[r²SCAN] scandium indium oxide (Sc3InO) in P63/mmc: compression modulus = 101 GPa
[r2SCAN+rVV10 with HSE06 band edges] P6/mmm TaB2(10-11) on Fm-3m MgO(100) (remark: this method failed a lab check: a barrier's change between two metals on one substrate): electron injection barrier = 3.14 eV, hole injection barrier = 3.56 eV
[r²SCAN] C14 WBe2 in P63/mmc: E_f = -0.32 eV per atom
[r2SCAN+rVV10] monolayer PtS2 on Pb(111): unrelaxed work of separation W_sep = 0.560 J/m^2, interlayer distance = 2.82 Å, work function Φ of the contact = 3.93 eV, vacuum level shift on adding the 2D layer = 1.12 eV